Calculations on Ag2PdO2 in Immm with BEEF-vdW yield a density of states within about 0.2 eV of the Fermi level of 0.165 states/eV per atom.

Calculations on La2CuAu3Sb4 in P-4m2 with DFT-LDA (remark: doubtful) yield a density of states within about 0.2 eV of the Fermi level of 0.320 states/eV per atom.